With PBEsol, we obtain for V_Cd⁰ (site 3 of 3) in Cd3MgTe4 (Pm, no. 6) (32-atom host supercell) (remark: doubtful: the moment doesn't fit the electron count, so bands are partly filled on this k-mesh) a total spin magnetic moment of the cell of 0.571 Bohr magnetons and a largest single-site spin moment (m_max) of 0.091 Bohr magnetons. With r²SCAN+SOC, we obtain for Zr substituting for Ti in TiAl3 (C2/m) (1 in 9) a DOS near EF (about ±0.4 eV) of 0.499 states/eV per atom. With rev-vdW-DF2, we obtain for V_Nb⁰ (6-fold site) in CoNb (P6_3/mmc, no. 194) (36-site supercell, μ_Nb at the Nb-rich limit) (remark: doubtful: it includes the strain energy of another functional's geometry) a formation energy of 2.34 eV. Calculations on As_Ge (site 6 of 6) in SnSi6CGe6 (Cm, no. 8) (on 1 of 18 sublattice sites) with PET-OMat-S (machine-learned potential) yield a substitutional energy of -0.17 eV. With LDA, we obtain for a two-dimensional (2D) nanosheet of MoZrTe4 (Cm, no. 8) (2 ML) (remark: doubtful: the average over energy may be far from the value at the Fermi level itself, and can even change the other way) a DOS near EF (about ±0.2 eV) of 0.712 states/eV per atom. With PBEsol, we obtain for Ni6AuIn4Bi (P-6m2) a DOS near EF (about ±0.4 eV) of 0.561 states/eV per atom. Calculations on C_i⁰ in Cu5Ru (C2/m, no. 12) (30-site supercell, μ_Ru at the Ru-rich limit) with PBEsol yield a formation energy of 1.30 eV. With PBEsol, we obtain for V_Na⁰ in NaRb5O2Te (P4/mmm, no. 123) (36-atom host supercell) a total spin magnetic moment of the cell of 1 Bohr magnetons and a largest single-site spin moment (m_max) of 0.331 Bohr magnetons.